DFT results

compound, symmetry, case, method, remark, ΔE_sub [eV]
TaHf₃Sc₄N₈, "R3̄m, no. 166", "S atom occupying a N lattice site (next to 3 Hf and 3 Sc), 1 of 16 replaced", DFT-r2SCAN, doubtful, 2.8
Al₂Ta₅ZrC₄, "P3̄m1, no. 164", "Hf atom occupying a Ta lattice site (site 3 of 3), 1 of 20 replaced", MACE-MPA-0 (machine-learned potential), -, -0.6
Ni₄PtHf, "F4̄3m, no. 216", "Cu atom occupying a Pt lattice site, 1 of 4 replaced", DFT-PBEsol, -, 0.9
Sn2Si2Ge3, Cm, "P substituting for Si (site 2 of 4), 1 in 12", DFT-HSE06, doubtful: it includes the strain energy of another functional's geometry, 0.3
Ti4TaRu, C2/m, "Hf substituting for Ti (next to 1 Ru), 1 in 24", r2SCAN+D3(BJ)+SOC, doubtful: it includes the strain energy of another functional's geometry, 0.4
CaRhZn, C2/m, "Cd substituting for Zn, 1 in 12", vdW-DF3-opt1, doubtful: it includes the strain energy of another functional's geometry, 0.4
Bi₂SSeCl₂, "P3m1, no. 156", "Sb atom occupying a Bi lattice site (next to 3 Cl and 3 Se), 1 of 8 replaced", optB88-vdW, doubtful: it includes the strain energy of another functional's geometry, 0.5
Ni₃NbTi₄Ge₄, "Pm, no. 6", "Au atom occupying a Ni lattice site (3-fold site), 1 of 6 replaced", vdW-DF-cx, doubtful: it includes the strain energy of another functional's geometry, 0.5